wurtzite AlN in P63mc, Sr on Al's site, charge 0, spin 1/2, about Cs symmetry, nucleus: Al with 4 N at 1.85 to 1.90 Å, 1.9 Å from the atom with the most spin, mean of 2 alike by PBEsol on HSE06 geometries (remark: the sign means little, as η is near 1) -> ²⁷Al nuclear quadrupole coupling constant (NQCC) 4.77 MHz
α-Al2O3 in R-3c, interstitial Au, charge 0, spin 1/2, about C1 symmetry, nucleus: Al with 5 O at 1.77 to 2.10 Å, 2.41 Å from the atom with the most spin by r2SCAN on HSE06 geometries (remark: this charge is never the stable one) -> ²⁷Al nuclear quadrupole coupling constant (NQCC) -6.75 MHz, site spin magnetisation (Voronoi-cell integration) 0.044 electrons